[PBE] ZrSe2 in P42/nmc: density = 5.692 g/cm³, mean distance to the nearest neighbour = 2.698 Å, lattice constant a = 4.649 Å, lattice constant c = 6.725 Å, mean distance from the Se site to its 2 nearest neighbours = 2.698 Å; vs lab value: ZrSe2 (P-3m1): density 5.47 g/cm³
[PBE] ilmenite-type lithium metaniobate: theoretical band gap = 4.00 eV; vs lab value: LiNbO3 (trigonal, R3c): band gap 4.2 eV (single crystal)